crystal & case & method & remark & intensity-weighted mean harmonic frequency [1/cm] \\
\hline
α-cristobalite SiO$_{2}$(101) slab bearing 4.9 single silanols (≡Si-OH) per square nanometer of surface & band of the antisymmetric C-H stretch of CH3 bonded to Si (6 modes per cell) at the reacting site before the step O-SiMe3* + Si2Cl6 → O-Si(SiCl3)Cl2* + SiMe3Cl (earlier: SiMe3(NMe2) binds at O-H and loses NMe2 as HNMe2; SiCl3 = trichlorosilyl), 1.6 nm² surface cell & PBEsol & such values missed their lab check in r2SCAN+rVV10 & 3036 \\